Simulation summary

At the GGA-PBEsol level, Au<sub>3</sub>NbTe<sub>4</sub> [No. 215] shows a single-crystal elastic constant C44 of 15.83 GPa, a ν<sub>H</sub> of 0.261, a polycrystalline longitudinal elastic wave velocity v<sub>l</sub> of 2.562 km/s, a polycrystalline transverse sound velocity of 1.456 km/s and an elastic-constant Debye temperature T<sub>D</sub> of 155.6 K.
According to PET-OMat-S (machine-learned potential), RbNaZn<sub>2</sub>As<sub>2</sub> [No. 164] has a single-crystal elastic constant C44 of 12.76 GPa, a ν<sub>H</sub> of 0.210, a polycrystalline longitudinal elastic wave velocity v<sub>l</sub> of 3.865 km/s, a polycrystalline transverse sound velocity of 2.342 km/s and an elastic-constant Debye temperature T<sub>D</sub> of 259.9 K.